Computed values

Formula, System, Theory, Remark, Lower-bound estimate of the decadic logarithm of the uptake-rate ratio of TiN(100) to Si3N4 at 150 °C, Lower-bound estimate of the decadic logarithm of the uptake-rate ratio of TiN(100) to Si3N4 at 250 °C, Lower-bound estimate of the decadic logarithm of the uptake-rate ratio of TiN(100) to Si3N4 at 350 °C, Upper end of the estimated range of log10 of the TiN(100)-to-Si3N4 uptake rate ratio at 150 °C, Upper end of the estimated range of log10 of the TiN(100)-to-Si3N4 uptake rate ratio at 250 °C, Upper end of the estimated range of log10 of the TiN(100)-to-Si3N4 uptake rate ratio at 350 °C
bare TiN(100) versus amorphous Si3N4 with 4.3 NH2 and 4.3 NH per nm², "initial uptake of (2,4-dimethylpentadienyl)(ethylcyclopentadienyl)ruthenium after the inhibitor bis(dimethylamino)dimethylsilane (100 Pa; a layer with a one-molecule gap in each cell wherever it stays), precursor at 10 Pa", transition-state theory on rev-vdW-DF2//r2SCAN+rVV10 (no better than guessing on published processes), "this method missed its lab check on sticking probabilities; first steps on ideal surfaces, not a film's selectivity; one patch of a glass that a learned potential made; the limits are for a further step that takes 1 s or no time; the slab has a lower form; this approach missed its lab check on selectivity; uptake on Si3N4 may be too low; uptake on TiN(100) is rough", 0.1, 3.3, 1.1, 10.7, 7.4, 5.2